Calculated properties

monoclinic OsRb₂O₂F₄ [C2/m] was studied in r²SCAN, where its average bond length from Rb to its 12 closest atoms equals 3.025 Å.